Computed values

Ag<sub>2</sub>Au<sub>3</sub>Zn (#123) | PET-OMat-S (machine-learned potential) | Hill shear modulus 21.27 GPa | Hill Young's modulus E<sub>H</sub> 59.96 GPa | C<sub>11</sub> 129.8 GPa | C<sub>12</sub> 96.65 GPa | C<sub>13</sub> 105.1 GPa | C<sub>33</sub> 121.3 GPa
Pt3Mg (Pm-3m) | LDA (VWN)+SOC (remark: doubtful) | mean density of states in a window of roughly ±0.2 eV centred on E<sub>F</sub> 0.947 states/eV per atom | mean Fermi velocity ⟨v<sub>F</sub>⟩ 3.623 10⁵ m/s